formula, case, functional, remark, "EB(F 1s) (adsorbate-free surface E_vac = 0, calibrated to one experimental line) [eV]"
hydroxyl-covered monoclinic HfO₂(1̄11) with OH densities of 2.3 nm⁻² (terminal) and 2.3 nm⁻² (bridging), "F atom (bonded to S; 2.6 Å above the adsorbate-free surface's top heavy atom) of intact adsorbed SF4, 0.76 nm⁻² coverage", r2SCAN ΔSCF on r2SCAN+rVV10 geometries, "its lab check passed, but had no case like this; partly dissociated, with a bond stretched by over 18%; at best metastable, as a reacted form is lower", 692.43